Calculated properties

| Compound | Case | Method | Remark | Bond dissociation energy at 0 K [eV] |
|---|---|---|---|---|
| gas-phase dissociation Fe(acac)3 → Fe(acac)2 + acac | acac: acetylacetonato | PBE0-D3(BJ)//ωB97X-D3(BJ) | not checked against measurements | 2.08 |
| the gas-phase dissociation NbF5(SMe2) → NbF5 + Me2S | - | r²SCAN-D4//ωB97X-D3(BJ) | not checked against measurements | 0.90 |
| gas-phase dissociation MgCp(NHtBu) → Mg(NHtBu) + Cp | - | PBE0-D3(BJ)//ωB97X-D3(BJ) | not checked against measurements | 3.46 |
| gas-phase dissociation V(NtBu)H3 → VH3 + NtBu | - | PBE0-D3(BJ)//ωB97X-D3(BJ) | not checked against measurements; the double hybrid and the other functionals disagree | 3.95 |
| gas-phase dissociation CrO2(OH)(OiPr) → CrO(OH)(OiPr) + O | - | ωB97M-V//ωB97X-D3(BJ) | not checked against measurements; the double hybrid and the other functionals disagree | 3.94 |
| the gas-phase dissociation MgCl(NHtBu) → Mg(NHtBu) + Cl | - | CCSD(T)//ωB97X-D3(BJ) | not checked against measurements | 4.89 |
| gas-phase dissociation LaCl2(OtBu) → LaCl2 + OtBu | - | ωB97M-V//ωB97X-D3(BJ) | not checked against measurements | 5.16 |
| gas-phase dissociation ZrCl3(NMe2) → ZrCl3 + NMe2 | - | CCSD(T)//ωB97X-D3(BJ) | not checked against measurements | 3.99 |
| the gas-phase dissociation NbF4(OiPr) → NbF3(OiPr) + F | - | B2GP-PLYP-D3(BJ)//ωB97X-D3(BJ) | not checked against measurements | 5.44 |
| gas-phase dissociation RhCp(CO)(thf) → RhCp(CO) + THF | thf: tetrahydrofuran | r²SCAN-D4//ωB97X-D3(BJ) | not checked against measurements; a ground state's spin is unsure | 1.07 |
| gas-phase dissociation SeH(NEt2) → Se(NEt2) + H | - | ωB97M-V//ωB97X-D3(BJ) | not checked against measurements | 2.70 |
| dissociation of gaseous MgH(NiPr2) into MgH and NiPr2 | - | CCSD(T)//ωB97X-D3(BJ) | not checked against measurements | 3.22 |
| the gas-phase dissociation W(CO)5(thf) → W(CO)4(thf) + CO | thf: tetrahydrofuran | B2GP-PLYP-D3(BJ)//ωB97X-D3(BJ) | not checked against measurements | 1.71 |
| gas-phase dissociation As(NEtMe)2(OH) → As(NEtMe)2 + OH | - | B2GP-PLYP-D3(BJ)//ωB97X-D3(BJ) | not checked against measurements | 3.63 |
| the gas-phase dissociation TiCl4(thf) → TiCl4 + THF | thf: tetrahydrofuran | r²SCAN-D4//ωB97X-D3(BJ) | not checked against measurements | 0.58 |
| gas-phase dissociation HfF4(NCMe) → HfF3(NCMe) + F | NCMe: acetonitrile | CCSD(T)//ωB97X-D3(BJ) | not checked against measurements | 6.54 |
| gas-phase dissociation V(NtBu)F3 → VF3 + NtBu | - | PBE0-D3(BJ)//ωB97X-D3(BJ) | not checked against measurements | 3.51 |
| gas-phase loss of pyridine from MoCl5(py) | py: pyridine | r²SCAN-D4//ωB97X-D3(BJ) | not checked against measurements | 1.11 |
| gas-phase dissociation ZrF3(NMe2) → ZrF2(NMe2) + F | - | CCSD(T)//ωB97X-D3(BJ) | not checked against measurements | 6.67 |
| gas-phase dissociation Y(OH)(OEt)2 → Y(OH)(OEt) + OEt | - | r²SCAN-D4//ωB97X-D3(BJ) | not checked against measurements; a structure keeps a stray imaginary mode | 4.49 |
| dissociation of gaseous HfCl4(AsH3) into HfCl4 and AsH3 | - | CCSD(T)//ωB97X-D3(BJ) | not checked against measurements | 0.27 |
| gas-phase dissociation Sb(NHMe)3 → Sb(NHMe)2 + NHMe | - | PBE0-D3(BJ)//ωB97X-D3(BJ) | not checked against measurements | 2.50 |
| gas-phase dissociation Hf(OMe)4(PMe3) → Hf(OMe)4 + PMe3 | - | B2GP-PLYP-D3(BJ)//ωB97X-D3(BJ) | not checked against measurements | 0.59 |
| gas-phase dissociation SeMe(OtBu) → Se(OtBu) + CH3 | - | ωB97M-V//ωB97X-D3(BJ) | not checked against measurements | 2.50 |